We ran r2SCAN+rVV10 on amorphous Zn50In32Ga18 oxide (remark: a learned potential made the glass) and found that its density is 5.999 g/cm³, its Young's modulus is 96.8 GPa, its mean coordination of the cations is 4.66, its mean bond length is 2.029 Å and its formation energy is -1.71 eV/atom.
When Ge39Se61 glass (at.%) is calculated with a learned potential, the density is 4.346 g/cm³, the number density is 34.21 atoms/nm³ and the mean coordination is 2.778.